First-principles data

pristine ruthenium (0001) substrate, S atom (in C4H9S; bonded to C, and to 3 Ru of the surface) of reacted BuSH (split into C4H9S (on Ru) and H (on Ru)), adsorption density 0.99 nm⁻² by PBEsol ΔSCF on r2SCAN+rVV10 geometries (remark: not checked against measurements; other products may be lower) -> core-level S 2p3/2 binding-energy shift (relative to S bonded to H and C in gaseous BuSH, after adding the adsorbate-free surface's work function) -1.03 eV
a 6-atom Ag cluster on W(110), lowest heaped or upright form by r2SCAN+rVV10 -> shortest Ag-Ag distance in the cluster 2.67 angstrom, shortest interatomic distance to W in the surface 2.71 angstrom, sum of the Bader charges of the cluster atoms -0.96 e, Σm_Hirshfeld over the cluster atoms (spin only) 0.0 μB, cluster adhesion energy referenced to the unrelaxed gas-phase cluster in its supported shape (positive means bound) 10.79 eV
tetragonal zirconium(IV) oxide in P42/nmc, No. 137, Au interstitial by r2SCAN (remark: this charge state isn't settled) -> distance between Au and its nearest neighbor O in the +4 charge state 1.98 angstrom, distance between Au and its nearest neighbor O in the -3 charge state 2.31 angstrom
Si–O bond-breaking step in the wet etching of SiO2 (modeled by the Si(OSiH3)2F-OSiH3 cluster) by aqueous HO2⁻ with retention of the etchant's O–O bond, 3 additional explicit water molecules, 1 M etchant, associative mechanism by LC-ωPBE-D3(BJ)/SMD//B3LYP-D4 (remark: this method missed its lab check) -> ΔG of the reactant complex vs. separated reactants (25 °C) 26.6 kJ/mol, relative Gibbs energy of TS1 (Si-O formation, 25 °C, separated reactants taken as zero) 33.9 kJ/mol, free energy ΔG of the reaction intermediate referenced to infinitely separated reactants (adduct, 25 °C) -13.3 kJ/mol, ΔG_TS2 (Si-O breaking + H transfer, T = 25 °C, relative to the free reactants) 52.4 kJ/mol, Gibbs free energy of the product complex relative to the separated reactants at 25 °C -8.9 kJ/mol